Simulation summary

[PBEsol] Al→Ni substitution (Al in place of Ni) at the Σ3 (111)[1-10] symmetric tilt GB in CsCl-structure NiAl, one antisite atom per 0.57 nm² (remark: not checked against measurements; a lower, rearranged form isn't counted): antisite-induced change in the ideal work of separation, per antisite atom, in the Rice-Wang model (negative if cohesion is weakened), without migration of the antisite atom to another surface site = -0.80 eV
[RPBE] Co substituting for Si at the Σ5 (310)[001] symmetric tilt grain boundary in fluorite CoSi2, one antisite atom per 0.89 nm² (remark: not checked against measurements; the host has moments that may be an artifact; the fracture surfaces are metastable): embrittling potency per antisite atom in the Rice-Wang model, in the sign convention negative = embrittler and positive = cohesion enhancer, for the most stable site on either fracture surface = -0.66 eV
[PBEsol] Ti on the Si site at the (113) twin boundary in C54 TiSi2, one antisite atom per 0.72 nm², with a the shortest axis and c the longest (remark: not checked against measurements; the fracture surfaces are metastable): embrittling potency per antisite atom in the Rice-Wang model, in the sign convention negative = embrittler and positive = cohesion enhancer, for the most stable site on either fracture surface = -0.18 eV
[PBEsol] Co substituting for Si at the coincidence interface of B20 CoSi(001) with TiN(001), one antisite atom per 0.77 nm², matched at 4:9 surface cells, rotated by 0°, TiN strained by -2.4% and -2.4% (remark: the same calculation in r2SCAN missed its lab check; an idealized interface, with no sites tried inside the TiN; the interface was relaxed in a higher electronic state): Rice–Wang change in the work of separation per antisite atom on the CoSi fracture surface (negative if embrittling) = 1.02 eV